Simulation summary

HSE predicts that V2Ir3In [#123] has a lowest optical phonon at the zone centre (negative if imaginary) of 57.86 cm⁻¹.

LDA+SOC gives KIrS2 [#166] a mean electron effective mass of 0.41 electron masses.

HSE predicts that Cd2Pb2STe3 [P3m1] has a volume of 38.1 Å³ per atom.

GGA-PBEsol predicts that Ag2BrCl [Cmmm] has a density of 4.838 g/cm³, a mean distance to the nearest neighbour of 2.564 Å, a lattice constant a of 9.898 Å, a lattice constant b of 10.58 Å, a lattice constant c of 4.343 Å and a mean distance from Cl to its 4 nearest neighbours of 2.561 Å.